Computed values

[r2SCAN] Pd diffusion along the Σ11 [11̄0] symmetric tilt boundary with a (113) boundary plane in fcc Rh (remark: this method missed its lab check): segregation energy relative to the most stable site in bulk Rh (negative = favourable) = -0.17 eV
[RPBE] interfacial diffusion of Pt along the Ti-terminated Rh(111)–TiN(111) coincidence boundary, lattices matched 16:13 by surface cells, in-plane rotation 13.9°, TiN lattice strained to fit by -0.4% and -0.4% (remark: the same calculation in r2SCAN missed its lab check; an idealized interface; metastable, as the host can rebuild around the defect): segregation energy relative to the most stable site in bulk Rh (negative = favourable) = -0.31 eV